Computed values

a-In-Ga-O (cation ratio In:Ga = 2:1), In atom (bonded to 6 O; 2.82 Å from the defect) at interstitial H (charge -1; as a hydroxyl; nearest metals Ga at 2.6 Å, In at 2.7 Å, In at 2.7 Å, In at 2.8 Å and Ga at 3.0 Å) by DFT-r2SCAN (remark: not checked against measurements; a learned potential made the glass; it may ionize in a larger cell; metals trap two of the electrons, and in HSE06 such forms are almost never as stable as charge +1; without the cell's charged background, about 0.2 eV higher per unit of positive charge; with the core hole its sign may differ) -> In 1s BE shift (initial state only) vs. mean In BE of the defect-free film -0.02 eV, initial-state In 1s core-level binding energy shift relative to the same atom in the defect-free structure 0.40 eV
a-InGaZnO (In:Ga:Zn = 1:3:2), In atom (bonded to 6 O; 3.74 Å from the defect) at an O vacancy holding two H (charge +2; as one H on metal and a hydroxyl; the missing O was bonded to 2 Ga and 2 Zn; nearest metals Zn at 1.5 Å, Ga at 1.9 Å, Zn at 2.2 Å, Ga at 2.3 Å and Ga at 3.3 Å) by DFT-r2SCAN (remark: not checked against measurements; a learned potential made the glass; without the cell's charged background, about 0.2 eV higher per unit of positive charge; with the core hole its sign may differ) -> In 1s BE shift (initial state only) vs. mean In BE of the defect-free film -0.03 eV, initial-state In 1s core-level binding energy shift relative to the same atom in the defect-free structure 0.32 eV
a-In-Zn-O (cation ratio In:Zn = 1:1), In atom (bonded to 6 O; 3.64 Å from the defect) at an O vacancy holding two H (charge +2; as one H on metal and a hydroxyl; the missing O was bonded to 2 In and 2 Zn; nearest metals Zn at 1.9 Å, In at 2.1 Å, Zn at 2.6 Å, In at 3.0 Å and In at 3.6 Å) by DFT-r2SCAN (remark: not checked against measurements; a learned potential made the glass; without the cell's charged background, about 0.2 eV higher per unit of positive charge; with the core hole its sign may differ) -> In 1s BE shift (initial state only) vs. mean In BE of the defect-free film -0.09 eV, initial-state In 1s core-level binding energy shift relative to the same atom in the defect-free structure -0.06 eV
a-InGaZnO (In:Ga:Zn = 2:1:3), In atom (bonded to 5 O; to 6 O without the defect; 2.41 Å from the defect) at an O vacancy holding two H (charge +2; as one H on metal and a hydroxyl; the missing O was bonded to 3 In and 1 Zn; nearest metals In at 2.0 Å, Zn at 2.3 Å, In at 2.4 Å, In at 2.8 Å and Zn at 2.8 Å) by DFT-r2SCAN (remark: not checked against measurements; a learned potential made the glass; without the cell's charged background, about 0.2 eV higher per unit of positive charge; with the core hole its sign may differ) -> In 1s BE shift (initial state only) vs. mean In BE of the defect-free film 0.84 eV, initial-state In 1s core-level binding energy shift relative to the same atom in the defect-free structure 0.55 eV
a-In-Zn-O (cation ratio In:Zn = 5:1), In atom (bonded to 6 O; 3.25 Å from the defect) at an O vacancy holding two H (charge 0; as two H on metals; the missing O was bonded to 3 In; nearest metals In at 2.0 Å, In at 2.1 Å, In at 2.2 Å, In at 3.3 Å and Zn at 3.3 Å) by DFT-r2SCAN (remark: not checked against measurements; a learned potential made the glass; with the core hole its sign may differ) -> In 1s BE shift (initial state only) vs. mean In BE of the defect-free film 0.16 eV, initial-state In 1s core-level binding energy shift relative to the same atom in the defect-free structure 0.06 eV
amorphous In-Ga oxide (In:Ga = 1:1), In atom (bonded to 5 O; 3.03 Å from the defect) at an O vacancy holding one H (charge +1; as H on metal; the missing O was bonded to 3 In and 1 Ga; nearest metals In at 2.5 Å, In at 2.5 Å, In at 2.7 Å, Ga at 2.7 Å and In at 3.0 Å) by DFT-r2SCAN (remark: not checked against measurements; a learned potential made the glass; includes a lasting rearrangement of the glass; without the cell's charged background, about 0.2 eV higher per unit of positive charge; with the core hole its sign may differ) -> In 1s BE shift (initial state only) vs. mean In BE of the defect-free film -0.40 eV, initial-state In 1s core-level binding energy shift relative to the same atom in the defect-free structure -0.27 eV
a-InGaZnO (In:Ga:Zn = 5:1:6), In atom (bonded to 6 O; 2.59 Å from the defect) at an O vacancy holding two H (charge +2; as one H on metal and a hydroxyl; the missing O was bonded to 2 In and 1 Ga; nearest metals Ga at 1.8 Å, In at 2.3 Å, In at 2.4 Å, Zn at 3.4 Å and Zn at 3.7 Å) by DFT-r2SCAN (remark: not checked against measurements; a learned potential made the glass; without the cell's charged background, about 0.2 eV higher per unit of positive charge; with the core hole its sign may differ) -> In 1s BE shift (initial state only) vs. mean In BE of the defect-free film -0.10 eV, initial-state In 1s core-level binding energy shift relative to the same atom in the defect-free structure -0.05 eV
a-In-Zn-O (cation ratio In:Zn = 1:2), In atom (bonded to 5 O; to 6 O without the defect; 2.88 Å from the defect) at interstitial H (charge -1; as a hydroxyl; nearest metals Zn at 2.2 Å, Zn at 2.5 Å, Zn at 2.6 Å, In at 2.8 Å and In at 2.9 Å) by DFT-r2SCAN (remark: not checked against measurements; a learned potential made the glass; it may ionize in a larger cell; metals trap two of the electrons, and in HSE06 such forms are almost never as stable as charge +1; without the cell's charged background, about 0.2 eV higher per unit of positive charge; with the core hole its sign may differ) -> In 1s BE shift (initial state only) vs. mean In BE of the defect-free film 0.03 eV, initial-state In 1s core-level binding energy shift relative to the same atom in the defect-free structure 0.03 eV
a-InGaZnO (In:Ga:Zn = 2:1:2), In atom (neighbours O at 2.11, 2.14, 2.25, 2.30 and 2.47 Å; H at 1.84 Å; nearest metal In at 3.15 Å; 1.84 Å from the defect) at an O vacancy with one H 2.1 Å away (charge -1; as H on metal; the missing O was bonded to 3 In and 1 Zn; the metals nearest to the vacant site are Zn at 1.7 Å, In at 1.7 Å, In at 2.1 Å, In at 2.6 Å and Zn at 3.6 Å) by DFT-r2SCAN (remark: not checked against measurements; a learned potential made the glass; it may ionize in a larger cell; metals trap two of the electrons, and in HSE06 such forms are almost never as stable as charge +1; without the cell's charged background, about 0.2 eV higher per unit of positive charge; with the core hole its sign may differ) -> In 1s BE shift (initial state only) vs. mean In BE of the defect-free film -0.04 eV, initial-state In 1s core-level binding energy shift relative to the same atom in the defect-free structure -0.32 eV
a-InGaZnO4 (low density, 4.75 g/cc), In atom (bonded to 6 O; to 5 O without the defect; 3.97 Å from the defect) at an O vacancy (charge +2; the missing O was bonded to 2 In and 1 Ga; nearest metals Ga at 2.1 Å, In at 2.3 Å, In at 3.2 Å, In at 3.2 Å and Zn at 4.0 Å) by DFT-r2SCAN (remark: not checked against measurements; a learned potential made the glass; includes a lasting rearrangement of the glass; without the cell's charged background, about 0.2 eV higher per unit of positive charge; with the core hole its sign may differ) -> In 1s BE shift (initial state only) vs. mean In BE of the defect-free film 0.49 eV, initial-state In 1s core-level binding energy shift relative to the same atom in the defect-free structure 0.33 eV
amorphous In-Ga-Zn oxide (In:Ga:Zn = 1:2:1), In atom (bonded to 5 O; 2.86 Å from the defect) at interstitial H (charge +1; as a hydroxyl; nearest metals Zn at 2.2 Å, Zn at 2.6 Å, Ga at 2.7 Å, Ga at 2.8 Å and In at 2.9 Å) by DFT-r2SCAN (remark: not checked against measurements; a learned potential made the glass; without the cell's charged background, about 0.2 eV higher per unit of positive charge; with the core hole its sign may differ) -> In 1s BE shift (initial state only) vs. mean In BE of the defect-free film 0.58 eV, initial-state In 1s core-level binding energy shift relative to the same atom in the defect-free structure 0.18 eV
a-InGaZnO (In:Ga:Zn = 10:1:1), In atom (with a share of the trapped electrons; neighbours O at 2.11, 2.15, 2.17 and 2.23 Å; nearest metal In at 2.93 Å; 2.76 Å from the defect) at interstitial H (charge -1; as a hydroxyl; nearest metals In at 2.5 Å, In at 2.7 Å, In at 2.8 Å, Ga at 2.8 Å and Ga at 2.9 Å) by DFT-r2SCAN (remark: not checked against measurements; a learned potential made the glass; it may ionize in a larger cell; metals trap two of the electrons, and in HSE06 such forms are almost never as stable as charge +1; without the cell's charged background, about 0.2 eV higher per unit of positive charge; with the core hole its sign may differ) -> In 1s BE shift (initial state only) vs. mean In BE of the defect-free film 0.34 eV, initial-state In 1s core-level binding energy shift relative to the same atom in the defect-free structure 0.28 eV
amorphous In-Zn oxide (In:Zn = 1:5), In atom (bonded to 6 O; 3.60 Å from the defect) at an O vacancy holding one H (charge +1; as H on metal; the missing O was bonded to 4 Zn; nearest metals Zn at 1.9 Å, Zn at 1.9 Å, Zn at 2.1 Å, Zn at 2.6 Å and Zn at 3.2 Å) by DFT-r2SCAN (remark: not checked against measurements; a learned potential made the glass; without the cell's charged background, about 0.2 eV higher per unit of positive charge; with the core hole its sign may differ) -> In 1s BE shift (initial state only) vs. mean In BE of the defect-free film -0.39 eV, initial-state In 1s core-level binding energy shift relative to the same atom in the defect-free structure 0.14 eV
a-InGaZnO (In:Ga:Zn = 4:1:1), In atom (bonded to 6 O; to 5 O without the defect; 2.66 Å from the defect) at an O vacancy (charge +2; the missing O was bonded to 2 In and 1 Ga; nearest metals In at 2.0 Å, Ga at 2.1 Å, In at 2.7 Å, Zn at 3.1 Å and Ga at 3.1 Å) by DFT-r2SCAN (remark: not checked against measurements; a learned potential made the glass; without the cell's charged background, about 0.2 eV higher per unit of positive charge; with the core hole its sign may differ) -> In 1s BE shift (initial state only) vs. mean In BE of the defect-free film 0.49 eV, initial-state In 1s core-level binding energy shift relative to the same atom in the defect-free structure 0.22 eV
a-In-Ga-O (cation ratio In:Ga = 1:5), In atom (bonded to 5 O and 1 H; to 6 O without the defect; 2.07 Å from the defect) at an O vacancy holding one H (charge +1; as H on metal; the missing O was bonded to 1 In and 2 Ga; nearest metals Ga at 1.6 Å, In at 2.3 Å, Ga at 2.7 Å, Ga at 2.9 Å and Ga at 3.2 Å) by DFT-r2SCAN (remark: not checked against measurements; a learned potential made the glass; includes a lasting rearrangement of the glass; without the cell's charged background, about 0.2 eV higher per unit of positive charge; with the core hole its sign may differ) -> In 1s BE shift (initial state only) vs. mean In BE of the defect-free film 0.62 eV, initial-state In 1s core-level binding energy shift relative to the same atom in the defect-free structure 0.81 eV
a-In-Ga-O (cation ratio In:Ga = 1:2), In atom (bonded to 5 O; to 6 O without the defect; 2.49 Å from the defect) at an O vacancy (charge +2; the missing O was bonded to 2 In and 1 Ga; nearest metals Ga at 2.0 Å, In at 2.1 Å, In at 2.5 Å, In at 3.0 Å and In at 3.2 Å) by DFT-r2SCAN (remark: not checked against measurements; a learned potential made the glass; without the cell's charged background, about 0.2 eV higher per unit of positive charge; with the core hole its sign may differ) -> In 1s BE shift (initial state only) vs. mean In BE of the defect-free film 0.12 eV, initial-state In 1s core-level binding energy shift relative to the same atom in the defect-free structure 0.30 eV